ZrSi [Cmcm], jump of one host Si atom into a neighboring Si vacancy, 2.44 Å jump with fractional vector 0, -0.16, -0.5; r²SCAN (remark: not checked against measurements); energy barrier 0.78 eV
Nb [Im-3m], jump of one solute Ru atom into a neighboring Nb vacancy, 2.86 Å jump with fractional vector 0.5, 0.5, 0.5; GGA-PBEsol (remark: not checked against measurements); energy barrier 1.32 eV
monoclinic Al₈Mo₃ intermetallic [C2/m], hop of a host Mo atom into an adjacent Mo vacancy, 3.68 Å hop from Mo 2a to Mo 4i, jump vector (0.09, 0, -0.34) in fractional coordinates, β = 101°; r²SCAN (remark: not checked against measurements; another atom leaves its site on the way); energy barrier 7.56 eV; energy barrier of the reverse jump 7.85 eV
cubic Ta [Im3̄m], hop of a single Ir impurity into an adjacent Ta vacancy, migration path of 2.86 Å, initial-to-final site vector (0.5, 0.5, 0.5) in crystal coordinates; r²SCAN (remark: not checked against measurements); energy barrier 1.56 eV